Simulation summary

When the orthorhombic Al₂S₄Sn (010) surface [Cccm] is calculated with r2SCAN (remark: on (010), next to S and Sn), the barrier to splitting gaseous H2 in r2SCAN is 0.911 eV, the energy of H2's fragments side by side in r2SCAN is 0.88 eV and the transition-state energy for splitting H2 in r2SCAN is 0.91 eV. We ran RPA, on RPBE's structures on the orthorhombic NbSi (111) surface [Cmcm] (sites: 1) and found that its adsorption energy of H in the RPA is 0.09 eV.